At the SevenNet-0 (machine-learned potential) level, monoclinic GeN<sub>4</sub>Sn<sub>2</sub> (Pm, monoclinic) shows an elastic Debye temperature of 344.7 K.

At the PET-OMAD-S+D3(BJ) (machine-learned potential) level, hexagonal AlN (P6<sub>3</sub>/mmc, hexagonal) (started as NiAs type) shows an elastic Debye temperature of 1143 K. When AlN (hexagonal, P63mc) is measured, the Debye temperature is 903 K (from elastic constants, from single-crystal elastic constants).

At the PET-OMat-S (machine-learned potential) level, fcc Fe (Fm-3m) (remark: not the ground state) shows an elastic Debye temperature of 499.1 K. In the lab, Fe (Im-3m) shows a Debye temperature of 457 K (single crystal, calorimetric, heat capacity Debye fit).

According to PBEsol, face-centered cubic Hf has an elastic Debye temperature of 223.9 K. Experimentally, Hf (phase not stated) has a Debye temperature of 252 K (low-temperature limit, approximate).

At the PBEsol level, delta-AuSn (P6<sub>3</sub>/mmc, hexagonal) shows an elastic Debye temperature of 168.9 K.

According to PBE, CdSc2S4 (I-4) has an elastic Debye temperature of 198.8 K.

According to r2SCAN+D3(BJ), wurtzite AlAs (P6<sub>3</sub>mc, hexagonal) has an elastic Debye temperature of 400.1 K. In experiments on AlAs (sphalerite, F-43m), the Debye temperature is 417 K.

According to PBEsol, wurtzite BN has an elastic Debye temperature of 1904 K. In experiments on BN (P63mc), the Debye temperature is 1460 K (w-BN (wurtzite)).

At the r2SCAN level, KBiO2 (R-3m) shows an elastic Debye temperature of 315.8 K.

At the PBEsol level, ScCu2InO4 (C2/m) shows an elastic Debye temperature of 374.8 K.

According to PBEsol, tetragonal NaO<sub>2</sub>Pb (P4/mmm, tetragonal) has an elastic Debye temperature of 368.3 K.

According to PET-OMAD-S (machine-learned potential), TlI-type TlCl (Cmcm) has an elastic Debye temperature of 97.85 K. Experimentally, TlCl (Pm-3m) has a Debye temperature of 124 K.

According to PBE, monoclinic AlGa<sub>4</sub>N<sub>6</sub>Sc (Cm, monoclinic) has an elastic Debye temperature of 598.1 K.

At the MACE-MPA-0 (machine-learned potential) level, Ge2ZrTiO6 (R3m) shows an elastic Debye temperature of 357.8 K.

At the PBE level, ScTaO4 (I-4m2) shows an elastic Debye temperature of 429.5 K.

At the PBEsol level, cubic VZr (Pm-3m, cubic) (remark: not the ground state) shows an elastic Debye temperature of 268.3 K.